{"compound": "Ti2PdPtGe2", "space_group": "P-4m2", "method": "r2SCAN0", "mixing enthalpy with respect to F-43m TiPtGe and F-43m TiPdGe [meV atom⁻¹]": 1.824}